First-principles data

MS2 predicts that WHfO$_{4}$ in #65 has an average DOS within approximately ±0.2 eV of the Fermi level of 0.754 states/eV per atom. DFT (PBEsol) predicts that Cu$_{3}$NiLa$_{2}$ in #25 has an average DOS within approximately ±0.2 eV of the Fermi level of 0.699 states/eV per atom, a Drude plasma energy ħω_p averaged over directions of 4.563 eV and a ρ$_{0λ}$ averaged over transport directions of 11.45 10⁻¹⁶ Ω m². WC predicts that Cu$_{3}$Mo in #221 (remark: not the ground state) has an average DOS within approximately ±0.2 eV of the Fermi level of 1.771 states/eV per atom, a mean Fermi velocity ⟨v$_{F}$⟩ of 1.680 10⁵ m/s, a spin polarisation in the vicinity of the Fermi level of -44.33 % and a largest atomic spin magnetic moment of 0.788 Bohr magnetons. DFT-LDA gives TaMo5 in Cmmm (at 15 GPa) an average DOS within approximately ±0.2 eV of the Fermi level of 0.502 states/eV per atom. WC gives SnCuNb in #194 an average DOS within approximately ±0.2 eV of the Fermi level of 0.927 states/eV per atom. DFT (PBEsol) predicts that Co3Ni2 in C2/m has an average DOS within approximately ±0.2 eV of the Fermi level of 0.971 states/eV per atom, a spin polarisation in the vicinity of the Fermi level of -66.92 %, a G$_{H}$ of 121.6 GPa, an E$_{Hill}$ of 311.9 GPa, a largest atomic spin magnetic moment of 1.683 Bohr magnetons and a Poisson's ratio (Hill) of 0.282. r2SCAN+D3(BJ) predicts that black P in #64 (-0.75% uniaxial strain parallel to [100]) has an average DOS within approximately ±0.2 eV of the Fermi level of 0.016 states/eV per atom, a strain-induced change in total energy of 0.637 meV/atom and a uniaxial stress (tension positive) of -1.404 GPa. HSEsol gives CuAg$_{2}$Pt$_{3}$ in #164 an average DOS within approximately ±0.2 eV of the Fermi level of 0.301 states/eV per atom. HSE06 hybrid DFT gives Al$_{6}$ZnSr$_{2}$ in #12 (in the Ca$_{2}$ZnAl$_{6}$ lattice) an average DOS within approximately ±0.2 eV of the Fermi level of 0.288 states/eV per atom. DFT (PBEsol) predicts that TaScP$_{2}$ in #123 has an average DOS within approximately ±0.2 eV of the Fermi level of 0.478 states/eV per atom, a mean Fermi velocity ⟨v$_{F}$⟩ of 6.933 10⁵ m/s, a G$_{H}$ of 82.90 GPa, an E$_{Hill}$ of 210.3 GPa, an elastic modulus C$_{11}$ of 251.0 GPa and an elastic modulus C$_{12}$ of 159.7 GPa. MS1 gives VTi$_{3}$C$_{2}$As$_{2}$ in #156 an average DOS within approximately ±0.2 eV of the Fermi level of 0.507 states/eV per atom. DFT (PBEsol) gives Cu2Ag3 in C2/m an average DOS within approximately ±0.2 eV of the Fermi level of 0.283 states/eV per atom, a G$_{H}$ of 27.72 GPa, an E$_{Hill}$ of 77.78 GPa, a Poisson's ratio (Hill) of 0.403, a longitudinal acoustic velocity (polycrystalline average) of 4.079 km/s and a v$_{t}$ (polycrystal) of 1.646 km/s. DFT (PBEsol) gives RhCo$_{2}$Fe in #119 (P = 4 GPa) an average DOS within approximately ±0.2 eV of the Fermi level of 1.597 states/eV per atom, a mean Fermi velocity ⟨v$_{F}$⟩ of 2.278 10⁵ m/s, a spin polarisation in the vicinity of the Fermi level of 7.89 % and a largest atomic spin magnetic moment of 2.393 Bohr magnetons. mBEEF predicts that AgCoBa$_{2}$C in #123 (P = 6 GPa) has an average DOS within approximately ±0.2 eV of the Fermi level of 0.526 states/eV per atom. DFT (PBEsol) predicts that PtRu$_{3}$Mo$_{2}$W$_{2}$ in #35 has an average DOS within approximately ±0.2 eV of the Fermi level of 0.925 states/eV per atom, a G$_{H}$ of 142.3 GPa, an E$_{Hill}$ of 371.1 GPa, a Poisson's ratio (Hill) of 0.304, a longitudinal acoustic velocity (polycrystalline average) of 5.787 km/s and a v$_{t}$ (polycrystal) of 3.071 km/s. r2SCAN+SOC predicts that La$_{2}$MgNa in #25 has an average DOS within approximately ±0.2 eV of the Fermi level of 0.911 states/eV per atom and a mean Fermi velocity ⟨v$_{F}$⟩ of 3.674 10⁵ m/s. HSE06 hybrid DFT gives La2AgNiSb2 in P-6m2 an average DOS within approximately ±0.2 eV of the Fermi level of 0.728 states/eV per atom. DFT (PBEsol) predicts that Y3Ni2Cu in P4/mmm has an average DOS within approximately ±0.2 eV of the Fermi level of 0.698 states/eV per atom, a G$_{H}$ of 37.63 GPa, an E$_{Hill}$ of 98.81 GPa, an elastic modulus C$_{11}$ of 141.7 GPa, an elastic modulus C$_{12}$ of 65.46 GPa and an elastic modulus C$_{13}$ of 57.84 GPa. r2SCAN meta-GGA predicts that RuSrP in #129 (-2.4% biaxial strain parallel to (001), zero out-of-plane strain) has an average DOS within approximately ±0.2 eV of the Fermi level of 0.506 states/eV per atom, a strain-induced change in total energy of 17.30 meV/atom and a ⟨σ$_{∥}$⟩ (tension positive) of -4.957 GPa. LDA+U predicts that BiEr$_{2}$N$_{2}$ in #139 (in the Er$_{2}$BiO$_{2}$ lattice) has an average DOS within approximately ±0.2 eV of the Fermi level of 0.799 states/eV per atom, a spin polarisation in the vicinity of the Fermi level of 5.59 % and a largest atomic spin magnetic moment of 2.898 Bohr magnetons. r2SCAN+SOC gives AlTa$_{2}$ in #139 an average DOS within approximately ±0.2 eV of the Fermi level of 0.892 states/eV per atom and a mean Fermi velocity ⟨v$_{F}$⟩ of 3.071 10⁵ m/s. vdW-DF2 gives Ga$_{3}$AgBa in #119 (in the BaMgGa$_{3}$ lattice) an average DOS within approximately ±0.2 eV of the Fermi level of 0.500 states/eV per atom. r2SCAN meta-GGA predicts that Heusler Co$_{2}$MnGe (biaxial ε$_{∥}$ = -1.5%, (001) plane) has an average DOS within approximately ±0.2 eV of the Fermi level of 0.313 states/eV per atom, a mean Fermi velocity ⟨v$_{F}$⟩ of 5.425 10⁵ m/s, a spin polarisation in the vicinity of the Fermi level of 81.28 %, a largest atomic spin magnetic moment of 3.222 Bohr magnetons, a strain-induced change in total energy of 4.876 meV/atom and a ⟨σ$_{∥}$⟩ (tension positive) of -4.492 GPa. Experiment gives unstrained Co2MnGe (Fm-3m) an ordered moment of 3.61 μB (for Mn, spin moment, neutron scattering). DFT-LDA gives TaNi2Al in P4/mmm an average DOS within approximately ±0.2 eV of the Fermi level of 0.691 states/eV per atom. HSE06 hybrid DFT predicts that HgPtW in #129 has an average DOS within approximately ±0.2 eV of the Fermi level of 0.374 states/eV per atom. HSE12s gives Ag3Si in P63/mmc an average DOS within approximately ±0.2 eV of the Fermi level of 0.225 states/eV per atom. r2SCAN+D3(BJ) gives AlCu$_{2}$Ca in #166 an average DOS within approximately ±0.2 eV of the Fermi level of 0.395 states/eV per atom and a mean Fermi velocity ⟨v$_{F}$⟩ of 7.993 10⁵ m/s. r2SCAN+D3(BJ) predicts that HfTeSe in #12 (biaxial ε$_{∥}$ = -1.5%, (100) plane) has an average DOS within approximately ±0.2 eV of the Fermi level of 0.087 states/eV per atom, a strain-induced change in total energy of 4.749 meV/atom and a ⟨σ$_{∥}$⟩ (tension positive) of -1.762 GPa. r2SCAN meta-GGA predicts that NbVAl in Imma has an average DOS within approximately ±0.2 eV of the Fermi level of 0.835 states/eV per atom, a Drude plasma energy ħω_p averaged over directions of 3.826 eV and a ρ$_{0λ}$ averaged over transport directions of 11.71 10⁻¹⁶ Ω m². r2SCAN meta-GGA gives In4BSb5 in R3m an average DOS within approximately ±0.2 eV of the Fermi level of 0.074 states/eV per atom. DFT-LDA predicts that Si$_{2}$CGe in #156 (biaxial ε$_{∥}$ = +1.6%, (0001) plane) has an average DOS within approximately ±0.2 eV of the Fermi level of 0.203 states/eV per atom, a mean Fermi velocity ⟨v$_{F}$⟩ of 4.925 10⁵ m/s, a strain-induced change in total energy of 4.827 meV/atom and a ⟨σ$_{∥}$⟩ (tension positive) of 3.578 GPa. DFT (PBEsol) predicts that NiRh$_{2}$AlC in #123 has an average DOS within approximately ±0.2 eV of the Fermi level of 0.676 states/eV per atom, a G$_{H}$ of 68.76 GPa, an E$_{Hill}$ of 188.5 GPa, an elastic modulus C$_{11}$ of 424.7 GPa, an elastic modulus C$_{12}$ of 174.6 GPa and an elastic modulus C$_{13}$ of 155.1 GPa.